Simulation summary

Compound	System	Functional	Remark	Result
CH3CH2CH2CH3 on Si-terminated NbSi2(10-12)	-	optB88-vdW//rev-vdW-DF2	the same calculation in rev-vdW-DF2 missed its lab check on binding energies	adsorption Gibbs free energy ΔG_ads(T, p) at T = 200 °C and p = 10 Pa, harmonic approximation 0.61 eV; adsorption Gibbs free energy ΔG_ads(T, p) at T = 300 °C and p = 10 Pa, harmonic approximation 0.83 eV; adsorption Gibbs free energy ΔG_ads(T, p) at T = 400 °C and p = 10 Pa, harmonic approximation 1.05 eV
Nb	titanium at a substitutional site	GGA-PBEsol	a doubtful electronic state; this method missed its lab check	diagonal component of the isotropic elastic dipole tensor, P11 = P22 = P33 (positive for lattice expansion) -1.2 eV